Calculated properties

Task: estimate the r²SCAN result for Cs2AlF5 (Pmn2_1, no. 31).
Answer: first-neighbor distance r(Al–F) 1.74 Å and first-neighbor distance r(Cs–F) 2.80 Å

Task: estimate the r²SCAN result for Pd5Ge2 (C2/c, no. 15).
Answer: first-neighbor distance r(Pd–Ge) 2.43 Å

Task: estimate the r²SCAN result for La2Cu3InSn4 (P-4m2, no. 115).
Answer: first-neighbor distance r(Cu–Sn) 2.52 Å, first-neighbor distance r(In–Sn) 2.82 Å and first-neighbor distance r(La–Sn) 3.42 Å

Task: estimate the r²SCAN result for Ag6Zn6Sn (Immm).
Answer: nearest-neighbour Zn–Zn distance 2.56 Å, first-neighbor distance r(Ag–Zn) 2.75 Å and first-neighbor distance r(Ag–Sn) 3.04 Å